Computed values

Calculations on InNiF6 in R-3 (-1.5% uniaxial strain along [0001]) with DFT-r2SCAN yield a magnetic moment of 0.38 μB/atom.
With DFT-r2SCAN, we obtain for Mn3NiAs in P-4m2, no. 115 (constrained to the Mn3PtAs lattice) a magnetic moment of 0.00 μB/atom.
With DFT (LDA), we obtain for NbMnRuIr in F-43m, no. 216 ((111) plane strained biaxially by +1%) a magnetic moment of 1.19 μB/atom.
Calculations on NbNiCo4 in F-43m, no. 216 (constrained to the NbIrCo4 lattice) with DFT (LDA) yield a magnetic moment of 0.70 μB/atom.
Calculations on Ti5MoN6 in P-62m, no. 189 (constrained to the W5MoN6 lattice) with BEEF-vdW yield a magnetic moment of 0.26 μB/atom.
With rev-vdW-DF2, we obtain for Mn2Fe2N in P4/mmm, no. 123 a magnetic moment of 1.99 μB/atom.
Calculations on MnSnF6 in Fm-3m with WC (remark: not the ground state) yield a magnetic moment of 0.62 μB/atom.
With DFT-PBEsol, we obtain for LiLu2RuO6 in P2_1/c, no. 14 (uniaxial strain ε = -2.4% along [010]) a magnetic moment of 0.30 μB/atom.